First-principles data

gaseous AsF3⁻ (doublet, anion of: arsenic trifluoride) was studied in ωB97X-D3(BJ), where its q<sub>Hirshfeld</sub>(As) equals 0.09 e, its minimum Hirshfeld charge on a single F atom equals -0.41 e, its highest q<sub>Hirshfeld</sub> among the F atoms equals -0.27 e, its Hirshfeld spin population ρ<sub>spin</sub>(As) equals 0.83 and its unpaired spin population on each fluorine from Hirshfeld analysis equals 0.06.
Within TASK, an O vacancy with added 2 H near the interface of amorphous HfO2 on amorphous InGa3Zn2O8 (0.2 Å into the amorphous HfO2 from interface 1) (remark: one site in one model; shallow levels aren't counted; the passivant doesn't stay bonded at the defect) is found to have a stable charge state at the VBM of amorphous InGa<sub>3</sub>Zn<sub>2</sub>O<sub>8</sub> of 4 e and a q(E<sub>F</sub> = E<sub>CBM</sub>), a-InGa<sub>3</sub>Zn<sub>2</sub>O<sub>8</sub> of 2 e.